Calculated properties

Ir(111), with a quarter layer of O in fcc hollows (2×2), surface Ir atom (bonded to O and 9 Ir, and to Co of the adsorbate; 1.1 Å below the adsorbate-free surface's top heavy atom) beside reacted CoCp(CO)2 (split into C6H5CoO (on Ir) and CO (on Ir)), coverage 0.98 per nm²; r2SCAN on r2SCAN+rVV10 geometries (remark: other products may be lower); ground-state Bader charge of Ir 0.14 e; net Bader charge of the core-ionized iridium atom, core-hole charge included -0.03 e